Formula & Space group & Theory & Result \\
\hline
tetragonal K2NaBrF2 & P4/mmm & r²SCAN & quadrupole coupling size (Na) 8.17 MHz; highest NQR line (Na) 4.08 MHz; field gradient Vzz (Br) 1.20 ×10²¹ V/m²; field gradient's asymmetry (Br) 0.00; quadrupole coupling size (Br) 8.93 MHz; highest NQR line (Br) 4.47 MHz \\
monoclinic FeCo4Ga & C2/m & r²SCAN & resistivity times mean free path along worst axis 12.7 ×10⁻¹⁶ Ω m²; spin polarisation of current 81 % \\
Ni2PdB & Cmcm & r²SCAN & formation energy -0.20 eV/atom \\
monoclinic Ag2Br4Cl & C2/m & HSE & theoretical least direct gap 0.56 eV; theoretical band gap with spin-orbit coupling 0.36 eV; theoretical least direct gap with spin-orbit coupling 0.56 eV \\
monoclinic Pd2Au3Ga2 & C2/m & r²SCAN & interband ε2 (0.5 eV) 71; interband ε2 (0.75 eV) 41; interband ε2 (1 eV) 26; interband ε2 (1.25 eV) 18; interband ε2 (1.5 eV) 13; interband ε2 (2 eV) 9.7 \\
monoclinic GaH2P3O10 & P2_1/c & r2SCAN shifted to the HSE06 gap & refractive index at long wavelengths 1.57; electronic permittivity 2.47; refractive index at 589 nm 1.58; birefringence at long wavelengths 0.017; birefringence at 589 nm 0.018; Abbe number 86 \\
La4RuZn & C2/c & r²SCAN & mean Bader basin volume (La) 30.1 Å³; mean Bader basin volume (Ru) 34.9 Å³; mean Bader basin volume (Zn) 36.3 Å³ \\
trigonal Y2MgAg3 & P-3m1 & r²SCAN & states at the Fermi level 0.62 per eV per atom \\